Simulation summary

compound	symmetry	case	functional	remark	result
Lu2SnO	P4/nmm	+3% [110] uniaxial strain	SevenNet-l3i5 (machine-learned potential)	-	E_strain 8.648 meV/atom; σ_uniaxial (tensile > 0) 4.482 GPa
AuBe5-type UNi5	-	+4.5% equibiaxial strain in (111)	r²SCAN	-	E_strain 47.32 meV/atom; mean biaxial stress (tension positive) 12.54 GPa
HfFeAl5	P4/mmm	-1.2% equibiaxial strain in (110)	r²SCAN	-	E_strain 3.828 meV/atom; mean biaxial stress (tension positive) -3.177 GPa
MgRuCo2C	P4/mmm	+1.5% equibiaxial strain in (001)	LDA	doubtful	E_strain 7.938 meV/atom; mean biaxial stress (tension positive) 7.113 GPa
Ga2AlAs3	I-4m2	-1.2% equibiaxial strain in (001)	GGA-PBEsol	-	E_strain 2.463 meV/atom; mean biaxial stress (tension positive) -1.397 GPa
Fe5PtCoNi3	P4mm	+1.6% biaxial strain in (001), no Poisson relaxation	MACE-MPA-0 (machine-learned potential)	-	E_strain 6.375 meV/atom; mean biaxial stress (tension positive) 5.121 GPa
In3AlAs2Sb2	P-4m2	+3.6% [100] uniaxial strain	MACE-MPA-0+D3(BJ) (machine-learned potential)	-	E_strain 6.372 meV/atom; σ_uniaxial (tensile > 0) 1.908 GPa
CdZn2O3	P3m1	+2.25% biaxial strain in the (10-10) plane	GGA-PBEsol	-	E_strain 6.105 meV/atom; mean biaxial stress (tension positive) 3.612 GPa
Cu2ZnSnS4	I-4	+2.4% biaxial strain in the (110) plane, other dimensions held	r²SCAN	-	E_strain 11.74 meV/atom; mean biaxial stress (tension positive) 3.878 GPa
LiCdInSe3	Cm	+1% biaxial strain in the (010) plane	r²SCAN	-	E_strain 1.122 meV/atom; mean biaxial stress (tension positive) 0.657 GPa
VNi5	Cmmm	+3% [001] uniaxial strain	SevenNet-0 (machine-learned potential)	-	E_strain 3.811 meV/atom; σ_uniaxial (tensile > 0) 3.840 GPa
MgAg2SnSe4	I-42m	+1.5% biaxial strain in the (110) plane, other dimensions held	PET-OMAD-S (machine-learned potential)	-	E_strain 4.061 meV/atom; mean biaxial stress (tension positive) 1.558 GPa
NbRh5	Cmmm	-2.4% biaxial strain in (010), no Poisson relaxation	MACE-MPA-0 (machine-learned potential)	-	E_strain 32.87 meV/atom; mean biaxial stress (tension positive) -15.98 GPa
CsRbV2N4	F-43m	-3.6% equibiaxial strain in (001)	GGA-PBEsol	-	E_strain 17.37 meV/atom; mean biaxial stress (tension positive) -4.380 GPa
Ta5Ga3	I4/mcm	-0.8% equibiaxial strain in (110)	PET-MAD-S 1.6 (machine-learned potential)	-	E_strain 2.142 meV/atom; mean biaxial stress (tension positive) -2.618 GPa
CdZnSSe	P6_3mc	+2% biaxial strain in (10-10), no Poisson relaxation	GGA-PBEsol	-	E_strain 7.622 meV/atom; mean biaxial stress (tension positive) 2.665 GPa
Fe3B	Pnma	+2% biaxial strain in the (010) plane, other dimensions held	r²SCAN	doubtful	E_strain 10.63 meV/atom; mean biaxial stress (tension positive) 8.461 GPa
Hf3Zr3GaBi2	P-62m	+4.5% biaxial strain in (11-20), no Poisson relaxation	r²SCAN	doubtful	E_strain 62.04 meV/atom
CrMnSb2O8	Cmmm	[010], [100] shear strain component = +1.5%	PET-OMat-S (machine-learned potential)	-	E_strain 0.247 meV/atom; shear stress 0.488 GPa
UReB3	P6_3/mmc	+0.8% [11-20] uniaxial strain	MACE-MPA-0 (machine-learned potential)	-	E_strain 1.086 meV/atom; σ_uniaxial (tensile > 0) 3.776 GPa
TaAs2	C2/m	+1.5% shear strain between [010] and [001]	PET-OMat-S (machine-learned potential)	-	E_strain 1.155 meV/atom; shear stress 1.319 GPa
Ti3GeN2	P63/mmc	-2.25% biaxial strain in the (11-20) plane, other dimensions held	MACE-MPA-0 (machine-learned potential)	-	E_strain 19.81 meV/atom; mean biaxial stress (tension positive) -12.62 GPa
Ba3Au2Zn2P4	P-3m1	-1% equibiaxial strain in (0001)	r²SCAN	doubtful	E_strain 2.126 meV/atom
Cu2CdGeTe4	I-42m	-1.2% equibiaxial strain in (001)	GGA-PBEsol	-	E_strain 1.652 meV/atom; mean biaxial stress (tension positive) -0.766 GPa
ordered Si0.5Sn0.5	Cm	-1.5% biaxial strain in (001), no Poisson relaxation	PET-OMat-S (machine-learned potential)	-	E_strain 5.063 meV/atom; mean biaxial stress (tension positive) -1.853 GPa
RbKH2I4	I422	+3% strain along [100], no Poisson relaxation	r²SCAN	-	E_strain 1.807 meV/atom; σ_uniaxial (tensile > 0) 0.562 GPa
Hf3S5Te	P3m1	+3.6% equibiaxial strain in (0001)	r2SCAN+D3(BJ)	-	E_strain 26.97 meV/atom; mean biaxial stress (tension positive) 5.000 GPa
BaAgBi	P63/mmc	+3% biaxial strain in the (11-20) plane	r2SCAN+D3(BJ)	-	E_strain 12.29 meV/atom; mean biaxial stress (tension positive) 2.049 GPa
ordered Mg0.25Hg0.75S	R3m	+4.5% biaxial strain in (11-20), no Poisson relaxation	r²SCAN	-	E_strain 37.69 meV/atom; mean biaxial stress (tension positive) 4.898 GPa
HfTi4C5	R-3m	+1.5% uniaxial strain along [11-20]	PET-OMat-S (machine-learned potential)	-	E_strain 2.838 meV/atom; σ_uniaxial (tensile > 0) 5.734 GPa
Ba2LaSbO6	R-3	-1.5% equibiaxial strain in (0001)	PET-OMat-S (machine-learned potential)	-	E_strain 4.307 meV/atom; mean biaxial stress (tension positive) -2.772 GPa
Ti2W5	C2/m	+1.6% [010] uniaxial strain	PET-OMat-S (machine-learned potential)	-	E_strain 2.951 meV/atom; σ_uniaxial (tensile > 0) 3.657 GPa